We ran r²SCAN on a free-standing [2-1-10] NW (diameter 1.56 nm) of TaN (space group P-6m2) (52 atoms per repeat, as Ta26N26, 300 K, current along the wire) (remark: not checked against measurements; magnetic here, unlike the bulk, perhaps spuriously; another spin state competes) and found that its ballistic conductance at -0.2 eV relative to the Fermi level is 10.5 G₀, its ballistic conductance at -0.1 eV relative to the Fermi level is 9.56 G₀, its ballistic conductance at +0.1 eV relative to the Fermi level is 9.32 G₀ and its ballistic conductance at +0.2 eV relative to the Fermi level is 9.76 G₀.